r²SCAN predicts that Y6ZnSe5 (space group C2/m) has an interband ε2 (3 eV) of 4.3 and an interband ε2 (5 eV) of 5.6.